vdW-DF2 predicts that a neutral Pt vacancy (V<sub>Pt</sub>) (site 2 of 2) in Pt<sub>3</sub>Zr<sub>2</sub>Se<sub>10</sub> [P-3m1, trigonal] (45-atom cell, from the pure elements) (remark: doubtful: it includes the strain energy of another functional's geometry) has a formation energy of 2.69 eV. DFT-r2SCAN gives Heusler SnPd<sub>2</sub>Hf(110) surface (11.5 Å film) a theoretical VBM–CBM gap of 0.00 eV. vdW-DF2 predicts that substitutional Au on the Ag site (Au<sub>Ag</sub>) (site 1 of 2) in Ag<sub>3</sub>PSe<sub>4</sub> [I-42m, tetragonal] (1 in 12) has a theoretical energy gap between occupied and unoccupied states of 0.000 eV. DFT-HSE06 gives substitutional Te on the Se site (Te<sub>Se</sub>) in Y<sub>4</sub>AsP<sub>2</sub>Se [P2/m, monoclinic] (1 in 4) a ΔE<sub>sub</sub> of 1.19 eV. DFT-PBEsol gives a neutral Ni-on-Al antisite defect (Ni<sub>Al</sub>) (next to 4 Al, 4 Nb and 4 Ni) in Al<sub>4</sub>Ni<sub>2</sub>MoNb [P-4m2, tetragonal] (32-atom cell) an electronic DOS in a window of about ±0.4 eV centered on the Fermi energy of 0.815 states/eV per atom. DFT-PBEsol predicts that a neutral Ge vacancy in a sheet of NbGeTe4 (36-atom cell) has an electronic DOS in a window of about ±0.4 eV centered on the Fermi energy of 0.387 states/eV per atom. DFT-r2SCAN predicts that Pt<sub>2</sub>LaGe(100) surface [Cmcm, orthorhombic] (10.2 Å film) has a surface energy per unit area of 1.16 J m⁻². DFT-HSE06 gives AuRbS<sub>2</sub> [P4/mbm, tetragonal] a theoretical VBM–CBM gap of 2.20 eV. r²SCAN+rVV10 predicts that VTiZr<sub>2</sub>N<sub>4</sub> [R3m, rhombohedral] has an electronic DOS in a window of about ±0.4 eV centered on the Fermi energy of 0.501 states/eV per atom. DFT-HSE06 predicts that substitutional S on the O site (S<sub>O</sub>) (next to 4 Ba and 2 Sr) in SrBa<sub>3</sub>O<sub>4</sub> [Cmmm, orthorhombic] (25% S) has a lattice parameter a of 7.962 Å, a b-axis length of 11.90 Å, a c-axis length of 3.928 Å, an average distance from the impurity site to the 6 nearest atoms of 2.995 Å and a relative change in mean atomic volume of 15.32 %. DFT-HSE06 gives substitutional F on the O site (F<sub>O</sub>) in Cu<sub>3</sub>Ti<sub>3</sub>O [Fd-3m, cubic] (1 in 4) a ΔE<sub>sub</sub> of 2.52 eV. DFT-HSE06 predicts that Al<sub>4</sub>Cu<sub>3</sub>Ir<sub>4</sub>Mo(100) surface [C2, monoclinic] (8.1 Å film) has an electronic DOS in a window of about ±0.2 eV centered on the Fermi energy of 0.383 states/eV per atom. DFT-r2SCAN predicts that GaAgAu<sub>2</sub>Sc<sub>4</sub>(11-20) surface [R-3m, rhombohedral] (11.9 Å film) has a vacuum work function of 3.83 eV. DFT-HSE06 predicts that the (100) surface of Cd2SeTe [P4/nmm] (6.2 Å film) (remark: doubtful: the step to a band edge, which was taken from another method's bands, may not hold here) has a theoretical VBM–CBM gap of 0.00 eV. DFT-HSE06 predicts that a (010) film of CuInS2 (about 8 Å thick (on the ordered crystal's own axes), with Te for the outermost S) has a theoretical VBM–CBM gap of 1.95 eV. DFT-HSE06 gives InPtCuCe<sub>2</sub> [Pmc2<sub>1</sub>, orthorhombic] (remark: doubtful: the average over energy may be far from the value at the Fermi level itself, and can even change the other way) an electronic DOS in a window of about ±0.4 eV centered on the Fermi energy of 1.162 states/eV per atom. MS0 predicts that CdAg<sub>2</sub>SiS<sub>3</sub>Se(010) surface [Cm, monoclinic] (3.9 Å film) has an ionisation energy of 5.78 eV. DFT (LDA) gives MoTi<sub>2</sub>C<sub>3</sub> [Pnma, orthorhombic] (remark: doubtful: it includes the strain energy of another functional's geometry) a formation energy per atom of -0.66 eV per atom. DFT-PBEsol gives Ir3RhAl4 [I4/mmm] a minimum optical phonon frequency ω<sub>min</sub> at the Γ point (imaginary modes negative) of 114.2 cm⁻¹. vdW-DF gives the (311) facet of cuprite (Cu<sub>2</sub>O) (6.4 Å film) (remark: doubtful: it includes the strain energy of another functional's geometry) a surface energy per unit area of 0.87 J m⁻². DFT-HSE06 gives substitutional Sn on the In site (Sn<sub>In</sub>) in InPd<sub>2</sub>Np<sub>2</sub> [P4/mbm, tetragonal] (1 in 6) (remark: not the ground state; doubtful: the cells may be in different spin or electronic states, so their differences needn't come from the stated change) an electronic DOS in a window of about ±0.4 eV centered on the Fermi energy of 0.476 states/eV per atom, a spin polarisation of the electronic states near the Fermi level of 11.67 % and a cell spin magnetic moment of 48.36 μ_B. PBEsol+DMFT predicts that a neutral Co vacancy (V<sub>Co</sub>) (site 2 of 3) in AlCo<sub>6</sub>Ge [P4/mmm, tetragonal] (32-atom cell) has a maximum long-time d-shell magnetic moment in the paramagnetic phase of 1.633 μ_B and a largest instantaneous d-electron local moment of 1.874 μ_B. DFT-r2SCAN predicts that substitutional Ru on the Si site (Ru<sub>Si</sub>) in akimotoite (MgSiO<sub>3</sub>) [R-3, rhombohedral] (1 in 14) has a theoretical maximum gap around the Fermi energy of 2.376 eV and a theoretical energy gap between occupied and unoccupied states of 0.914 eV. As measured, undoped MgSiO3 (enstatite, Pbca) has a band gap of 8.8 eV (300 K, normal-incidence specular reflectance). DFT-r2SCAN predicts that TaV3Mn2Os2 [I4mm] has a theoretical VBM–CBM gap of 0.00 eV.